Simulation summary

| formula | system | theory | remark | result |
|---|---|---|---|---|
| rutile germanium oxide | substitutional Zn on the Ge site (Zn(Ge)), charge -1, spin 1/2, about D2h symmetry, nucleus: Ge with 6 O at 1.87 to 1.91 Å, 5.32 Å from the atom with the most spin, mean of 4 alike | r2SCAN on HSE06 geometries | - | ⁷³Ge NQCC (eQV_zz/h) 16.5 MHz; N↑ − N↓ in the atom's Voronoi cell -0.001 electrons |
| Ge(100)-(2×1), with one OH and one H on each dimer, and every OH on the same side of the row | O atom (bonded to 2 Ge of the surface) of reacted N2O (split into N2 (with no bond to the surface) and O (on Ge)), coverage 0.78 per nm² | HSE06 ΔSCF on r2SCAN+rVV10 geometries | not checked against measurements; other products may be lower | O 1s BE shift (reference: O attached to N in N2O vapor) -6.85 eV |